DFT results

Task: estimate the r2SCAN+SOC result for V_La[0] in CaLaSe2 (P4/mmm, No. 123) (vs. pure elements, 32 atoms/cell) (remark: doubtful: it includes the strain energy of another functional's geometry).
Answer: formation energy 1.88 eV

Q: What does SCAN+rVV10 give for a neutral S vacancy (next to 4 Cd) in Cd3Zn3S2Se4 (P3m1) (48-atom cell, from the pure elements) (remark: doubtful: it includes the strain energy of another functional's geometry)?
A: The formation energy is 3.17 eV.

Q: What does HSE06 give for a neutral Mo-on-Zr antisite in Zr2MoGe6 (C222) (36-atom cell, from the pure elements) (remark: doubtful: it includes the strain energy of another functional's geometry)?
A: The formation energy is 1.75 eV.

Task: estimate the r2SCAN+D3(BJ)-ATM result for a neutral Se-on-W antisite (next to 6 S) in WMoSSe3 (P-6m2) (36-atom cell, from the pure elements).
Answer: formation energy 5.54 eV

Q: What does SCAN+rVV10 give for a neutral H vacancy in Ba4N2HBr (R-3m) (32-atom cell, from the pure elements) (remark: doubtful: it includes the strain energy of another functional's geometry)?
A: The formation energy is 1.06 eV.

Task: estimate the r2SCAN+rVV10 result for a neutral Si-on-Cu antisite in Cu2HgSiSe4 (I-42m) (32-atom cell, from the pure elements) (remark: doubtful: it includes the strain energy of another functional's geometry).
Answer: formation energy 2.46 eV

Task: estimate the PBEsol result for V_N[0] (next to 3 In and 1 Sc) in ScInAlN3 (P3m1, No. 156) (vs. pure elements, 48 atoms/cell) (remark: doubtful: it includes the strain energy of another functional's geometry).
Answer: formation energy 1.94 eV

Task: estimate the r²SCAN result for V_Au[0] in Pt3Au (R-3m, No. 166) (36-atom supercell, Pt-rich conditions).
Answer: formation energy 0.53 eV

Task: estimate the r²SCAN result for V_Sc[0] (next to 1 In, 7 Pd and 6 Sc) in Sc6Pd5In (C2/m, No. 12) (vs. pure elements, 24 atoms/cell).
Answer: formation energy 1.61 eV

Q: What does MACE-MPA-0 (machine-learned potential) give for S_Se[0] in Ta2ReS5Se (Cm, No. 8) (vs. pure elements, 36 atoms/cell) (remark: doubtful: it includes the strain energy of another functional's geometry)?
A: The formation energy is -0.41 eV.

Q: What does r2SCAN+D3(BJ)-ATM give for V_H[0] (6-fold site) in La2PoH4 (R-3m, No. 166) (vs. pure elements, 49 atoms/cell)?
A: The formation energy is 1.10 eV.

Q: What does r2SCAN+D3(BJ)-ATM give for H_i[0] in alpha-NbO2 (I41/a, No. 88) (48-atom supercell, O-rich conditions)?
A: The formation energy is 0.89 eV.

Task: estimate the HSE06+D3(BJ) result for V_S[0] in Ga2SeS (R-3m, No. 166) (vs. pure elements, 32 atoms/cell) (remark: doubtful: it includes the strain energy of another functional's geometry).
Answer: formation energy 3.94 eV

Task: estimate the r2SCAN-L result for a neutral Pt-on-Nb antisite in Nb6PtAl (Pm-3) (32-atom cell, from the pure elements) (remark: doubtful: it includes the strain energy of another functional's geometry).
Answer: formation energy -0.91 eV

Q: What does LDA give for a neutral Bi interstitial in NiBi2O6 (Pnnm) (36-atom cell, from the pure elements) (remark: doubtful: it includes the strain energy of another functional's geometry)?
A: The formation energy is -2.56 eV.

Task: estimate the PET-MAD-S 1.6 (machine-learned potential) result for V_In[0] (site 2 of 3) in In3NAsSb (Cm, No. 8) (vs. pure elements, 36 atoms/cell).
Answer: formation energy 1.91 eV

Q: What does HSE06 give for a neutral V vacancy (site 2 of 6) in V16SiC4 (C2/m) (42-atom cell, from the pure elements) (remark: doubtful: it includes the strain energy of another functional's geometry)?
A: The formation energy is 4.92 eV.

Q: What does r²SCAN give for V_Cd[0] in CsGdCdSe3 (Cmcm, No. 63) (vs. pure elements, 36 atoms/cell) (remark: doubtful: the run may have ended in a false, metastable or unconverged electronic or spin state)?
A: The formation energy is 3.56 eV.

Task: estimate the PBEsol result for I_Br[0] (5-fold site) in Cs2ThBr5I (I4mm, No. 107) (vs. pure elements, 36 atoms/cell).
Answer: formation energy 0.53 eV

Q: What does r²SCAN give for a neutral Ga vacancy in LaGaSe2 (Pmn21) (32-atom cell, from the pure elements)?
A: The formation energy is 0.96 eV.

Q: What does HSE06 give for a neutral Sn interstitial in ZrTi6Sn4 (R-3m) (33-atom cell, from the pure elements) (remark: doubtful: it includes the strain energy of another functional's geometry)?
A: The formation energy is 3.12 eV.

Q: What does BLYP give for W_Mo[0] (next to 8 W) in Nb2W4Mo3 (P-3m1, No. 164) (vs. pure elements, 36 atoms/cell) (remark: doubtful: it includes the strain energy of another functional's geometry)?
A: The formation energy is -0.03 eV.

Q: What does HSE06 give for V_As[0] (site 3 of 7) in InAl7As7Sb (Cm, No. 8) (vs. pure elements, 48 atoms/cell) (remark: doubtful: it includes the strain energy of another functional's geometry)?
A: The formation energy is 4.73 eV.

Task: estimate the r²SCAN result for V_Mg[0] in MgCuSi (P31m, No. 157) (vs. pure elements, 27 atoms/cell).
Answer: formation energy 1.53 eV